DFT results

PET-OMat-S (machine-learned potential) run on trigonal HfMoCN [#156], biaxial ε_∥ = -2%, (0001) plane finished: volume per atom = 11 Å3/atom
PBEsol run on monoclinic CrPt₂CoO₄ [#12], biaxial ε_∥ = -0.75%, (001) plane (remark: doubtful) finished: density of states N(E) averaged over approximately E_F ± 0.2 eV = 0.171 states/eV per atom, spin polarization P close to the Fermi level = -7.39 %, total energy per atom referenced to zero strain = 1.651 meV atom⁻¹
LAK run on SnZnSSe, atomically thin sheet (remark: doubtful) finished: ionization potential (IP) = 4.9 eV
BLYP run on hexagonal BaHfSi₃O₉ [#188], biaxial ε_∥ = +0.8%, (0001) plane finished: computed direct gap E_g,dir = 4.974 eV